CrTi2CN2 (Immm) by HISS => magnetic moment per atom 0.42 Bohr magnetons per atom